| Formula | Space group | Case | Functional | Remark | Result |
|---|---|---|---|---|---|
| interstitial H atom in the vicinity of the a-HfO2/a-Al2O3 interface | - | 1.1 Å into the amorphous Al2O3 from interface 1, bonded to 1 O at charge +1, bonded to 1 Al + 1 Hf at charge -1 | HSE06 hybrid DFT | one site in one model; its depth differs with its charge; this method missed its lab check | effective correlation energy U (charge 0) -3.51 eV |
| aminated m-HfO2(001) (3.8 μ-NH2 nm⁻², 3.8 μ-OH nm⁻²) | - | surface Hf atom (bonded to 5 O and N, and to O of the adsorbate; 1.2 Å below the adsorbate-free surface's top heavy atom) beside reacted CoCp(CO)2 (turned into C7H7CoNO2 (with NH2 from the slab, on Hf)), coverage 0.95 per nm² | PBEsol ΔSCF on r2SCAN+rVV10 geometries | its lab check passed, but had no case like this; the surface is metastable, as it has a lower form; its calibration, in a metal, may not carry over; other products may be lower; less sure, as electrons probably drifted into a level that the hole pulls down; less sure for a transition metal in a compound | core-level Hf 4f7/2 binding energy (from the vacuum level of the adsorbate-free surface, calibrated to one measured line) 20.30 eV |
| the reaction Sc(Me-amd)(Cp)* → Sc(Me-amd)* + (Cp)* on Sc/Si-terminated ScSi(010) (axes c < a < b) | - | Me-amd: N,N'-dimethylacetamidinate | r2SCAN+rVV10//rev-vdW-DF2 | the same calculation in rev-vdW-DF2 missed its lab check | activation barrier from the adsorbed reactant 1.70 eV |
| substrate-free Hf0.5Zr0.5O2 film 6 cation layers thick, cut parallel to the (101) plane of the tetragonal P42/nmc crystal | - | indexed on a 3.6 × 3.6 × 5.2 Å cell, Hf and Zr in alternate planes, bare, doped with 1 Zn for Hf and 1 O vacancy per 45 Å² cell, dopants in the second cation layer | LDA on r2SCAN+rVV10 geometries | not checked against measurements; the doped film is only metastable | solution energy (taking up wurtzite ZnO and giving off monoclinic HfO2) 0.650 eV per Zn; change on doping in the vacuum-level step (face near the dopants minus far face) -0.84 eV |
| wurtzite aluminium nitride | P6_3mc | substitutional Ga impurity at the Al site next to a substitutional Hf impurity at the Al site, charge 0, spin 1/2, about C1 symmetry, nucleus: Ga with 4 N at 1.93 to 1.95 Å, part of the defect, 3.14 Å from the atom with the most spin | r2SCAN on HSE06 geometries | - | quadrupole coupling eQVzz/h of ⁶⁹Ga 6.32 MHz; net spin on the atom (in its Voronoi cell) 0.007 electrons |
| amorphous In-Ga oxide (In:Ga = 1:1) | - | In atom (bonded to 6 O at 2.07 to 2.53 Å), defect-free, quenched sample 7 | r2SCAN meta-GGA | such values missed their lab check, which had only other elements; a learned potential made the glass | quadrupole coupling C_Q of ¹¹⁵In 285 MHz; field-gradient asymmetry η 0.63 |
| a-GaZnO (Ga:Zn = 1:5) | - | O atom (bonded to 1 Ga and 3 Zn; to 1 Ga and 2 Zn without the defect; 3.15 Å from the defect) at interstitial H (charge -1; as a hydroxyl; nearest metals Zn at 2.2 Å, Zn at 2.4 Å, Zn at 2.4 Å, Zn at 2.4 Å and Zn at 2.8 Å) | r2SCAN meta-GGA | not checked against measurements; a learned potential made the glass; it may ionize in a larger cell; metals trap two of the electrons, and in HSE06 such forms are almost never as stable as charge +1; includes a lasting rearrangement of the glass; without the cell's charged background, about 0.2 eV higher per unit of positive charge; with the core hole its sign may differ | initial-state O 1s binding-energy shift (relative to its element's mean in the defect-free film) -0.31 eV; initial-state O 1s binding-energy shift (relative to the same atom without the defect) 0.07 eV |
| a-InGaO (In:Ga = 1:5) | - | O atom (bonded to 3 Ga; 2.50 Å from the defect) at an O vacancy with two H 3.9 and 4.1 Å away (charge 0; as two H on metals; the missing O was bonded to 3 Ga; the metals nearest to the vacant site are Ga at 2.1 Å, Ga at 2.1 Å, Ga at 2.8 Å, Ga at 2.9 Å and Ga at 2.9 Å) | r2SCAN meta-GGA | not checked against measurements; a learned potential made the glass; includes a lasting rearrangement of the glass; with the core hole its sign may differ | initial-state O 1s binding-energy shift (relative to its element's mean in the defect-free film) -0.23 eV; initial-state O 1s binding-energy shift (relative to the same atom without the defect) -0.28 eV |
| CH2CCH2* dissociation to CH2CCH* + H* on the HfN(100) surface exposing both Hf and N | - | - | rev-vdW-DF2 | this method missed its lab check | activation barrier from the adsorbed reactant 1.15 eV; energy of the transition state relative to the gas-phase reactant -0.84 eV |
| interstitial H atom in the vicinity of the a-La2O3/a-HfO2 interface | - | 5.3 Å into the amorphous La2O3 from interface 2, bonded to 1 La + 1 O at charge +1, bonded to 3 La at charge -1 | r2SCAN meta-GGA | one site in one model; includes a wider rearrangement of the stack; the same calculation in HSE06 missed its lab check | transition level above valence band of amorphous La2O3 (+1/-1) 2.24 eV |
| 2H-MoTe2 (P63/mmc) with F on 1% of the Te sites (2.6×10²⁰ cm⁻³) | - | bulk layered crystal, periodic array of neutral dopants, at the undoped r2SCAN+rVV10 lattice, site symmetry m, no spin-orbit coupling | LAK on r2SCAN+rVV10 geometries | not checked against measurements; another form is close in energy, and other methods may prefer it | band velocity relative to the undoped band's (corrected for the array's band folding, conduction band, at the level that one electron per dopant would reach) 0.96; spectral weight kept by the unfolded band (conduction band, at the level that one electron per dopant would reach) 96 %; share of the band on F (conduction band, at the level that one electron per dopant would reach) 0.1 %; share of the band on the replaced atom before doping (conduction band, at the level that one electron per dopant would reach) 0.2 % |
| non-crystalline GeO2 | - | reaction Ge-O + NH3 → Ge-NH2 + H-O of one molecule with one Ge-O bond, at one 1.75 Å bond picked for a low transition state, with the attacked Ge bonded to 4 O, and the leaving O to 2 Ge at an angle of 160° to the bond | r2SCAN+rVV10 | not checked against measurements; a learned potential made the glass | energy of the molecule beside the bond before it reacts (relative to the free gas and the empty glass) -1.20 eV |
| the aqueous oxidation of the Si-H bond of SiF3-H by H2O2 with NH3 | - | 3 further explicit waters, etchant at 1 mol/L, its parts already together, multistep oxidation | ωB97M-V/SMD//B3LYP-D4 | this method missed its lab check; no saddle was found, so a constrained structure stands in for it | Gibbs energy of the first transition state relative to the separated reactants (Si-O forms and H transfer, 25 °C) 32.4 kJ/mol |
| perovskite BaZrO3 with 1 Al for Zr and 1 interstitial H in 8 formula units | - | lowest arrangement found, stress-free, space group P1, pseudocubic axes a ≤ b ≤ c | DFT-LDA | not checked against measurements; functionals disagree on whether it's polar; the cell is polar, so this may be a frozen ferroelectric's response; includes local shifts around the defects | ionic polarization from formal charges 1.5 μC/cm² |
| polar orthorhombic (Pca21) ZrO2 with Ca on 6.25% of the cation sites and compensating vacancies on 3.12% of the O sites | - | (001) film at +2% biaxial strain, one quasi-random Zr30Ca2O62 cell, uniform polarization reversal with oxygen crossing the cation planes, through Pbcm | r2SCAN+rVV10 | not checked against measurements; the polar phase is strongly distorted | switching barrier 151.4 meV per formula unit; energy of the reversed state relative to the start, with the dopants left in place 4.3 meV per formula unit; spontaneous polarization (half the charge switched along c) 75.1 μC/cm² |
| a-InZnO (In:Zn = 5:1) | - | O atom (bonded to 4 In; 2.46 Å from the defect) at an O vacancy holding one H (charge +1; as H on metal; the missing O was bonded to 4 In; nearest metals In at 2.0 Å, In at 2.4 Å, In at 2.4 Å, In at 2.9 Å and In at 3.4 Å) | r2SCAN meta-GGA | not checked against measurements; a learned potential made the glass; without the cell's charged background, about 0.2 eV higher per unit of positive charge; with the core hole its sign may differ | initial-state O 1s binding-energy shift (relative to its element's mean in the defect-free film) 0.08 eV; initial-state O 1s binding-energy shift (relative to the same atom without the defect) 0.18 eV |